Computed values

At the PBEsol level, LuY2LaO6 [#156] (remark: doubtful) shows an average electron effective mass of 1.56 mₑ. At the PBEsol+U level, HfZn6O8 [#225] shows an average electron effective mass of 0.21 mₑ. At the HSE06 level, B3PAsSb [#156] shows an average electron effective mass of 0.29 mₑ. According to HSE06, In3AlPSb3 [Amm2] has an average electron effective mass of 0.05 mₑ. At the r2SCAN+D3(BJ) level, As2S2Se [#166] shows an average electron effective mass of 0.19 mₑ. At the LDA level, NaMgAsO4 [I-4] shows an average electron effective mass of 0.47 mₑ. According to r2SCAN, La5LuBi2O6 [Cm] has an average electron effective mass of 1.43 mₑ. According to r2SCAN, MgHgZn2Te4 [P3m1] has an average electron effective mass of 0.09 mₑ. At the TASK level, CsScSe2 [P-3m1] shows an average electron effective mass of 0.75 mₑ. At the r2SCAN+D3(BJ) level, Ag2BaGeSSe3 [#1] shows an average electron effective mass of 0.22 mₑ. At the vdW-DF-cx level, Al5PSb4 [I-4] (remark: doubtful) shows an average electron effective mass of 0.33 mₑ. According to PBEsol, ScFrTe2 [#194] has an average electron effective mass of 0.52 mₑ. According to PBEsol, ScSb2Se3SBr [#8] has an average electron effective mass of 0.28 mₑ. According to WC, Ba2AsTaO6 [#225] has an average electron effective mass of 0.64 mₑ. At the r2SCAN+D3(BJ) level, La3H3I2ClBr3 [#8] (remark: doubtful) shows an average electron effective mass of 2.65 mₑ. At the r2SCAN level, Ge2ZnS2Te [#156] (remark: doubtful: it relaxed to a cell whose proportions differ from the given one's by over 8%) shows an average electron effective mass of 0.37 mₑ.